Computed values

[DFT-LDA] PbZnTe2 [No. 156]: E_f = -0.22 eV/atom